Compound & Space group & Theory & Remark & Magnetization M [μ_B/atom] \\
\hline
(C2H10N2)Br2 & C2/m, monoclinic & r2SCAN+D4 & - & 0.00 \\
SrSmAl3O7 & Cmm2 & DFT-r2SCAN & 4f moments left out & 0.00 \\
Sn2Te5 & R-3m & DFT-r2SCAN & - & 0.00 \\
titanyl sulfate (TiO(SO4)) & Pnma, orthorhombic & r2SCAN+rVV10 & - & 0.00 \\
MgHf3N4 & Pm-3m, cubic & DFT-PBEsol & - & 0.00 \\
Mg2GeSiP4 & I-4, tetragonal & DFT-r2SCAN & - & 0.00 \\
SrBiO2Cl & Cmcm & rev-vdW-DF2 & - & 0.00 \\
Na7BiO6 & R3, rhombohedral & r2SCANh & - & 0.00 \\
Co6H & P-31m, trigonal & DFT-r2SCAN & - & 1.49 \\
Ti4C3Bi & R-3m, rhombohedral & DFT-r2SCAN & the magnetic order is undecided & 0.00 \\
pseudowollastonite-type BaGeO3 & C2/c & DFT-r2SCAN & - & 0.00 \\
potassium hexaboride (KB6) & Pm-3m, cubic & DFT-r2SCAN & - & 0.00 \\
YSc2Zn & Pnma, orthorhombic & DFT-r2SCAN & the magnetic order is undecided & 0.19 \\
tantalum(V) nitride (Ta3N5) & Cmcm, orthorhombic & HSE06+D3 & - & 0.00 \\
Bi2ZnFe2O8(OH)2 & P21/c, monoclinic & r2SCAN+U & - & 0.00 \\
Ta3AlC4 & Pm-3m, cubic & DFT-r2SCAN & - & 0.00 \\
Mn7InN2 & P4/mmm & DFT-r2SCAN & - & 0.26 \\
BaCa3SiN4 & I41/a, tetragonal & DFT-HSE06 & - & 0.00 \\
Ti2SiAsTe2 & P-4m2, tetragonal & r2SCAN+rVV10 & - & 0.00 \\
strontium yttrium oxide (SrY2O4) & Pnma, orthorhombic & r2SCAN+rVV10 & - & 0.00 \\
Ag2S3 & Fdd2 & DFT-HSE06 & - & 0.00 \\
ThOTe & P4/nmm & HSE06+D3 & - & 0.00 \\
Ca5Sn2As6 & Pbam, orthorhombic & r2SCAN+rVV10 & - & 0.00 \\
CuGaSeS & I212121 & DFT-HSE06 & - & 0.00 \\